DFT results

TaMoNiBe$_{3}$ (R3m, no. 160) by r2SCAN => volume 11.2 Å³/atom
LiNi$_{2}$Si (Fm$\bar{3}$m, no. 225) by r2SCAN => volume 10.3 Å³/atom
SrPd$_{3}$Ag$_{2}$ (P6/mmm, no. 191) by r2SCAN => volume 19.6 Å³/atom
FeCo2 (I4/mmm) by r2SCAN => volume 11.2 Å³/atom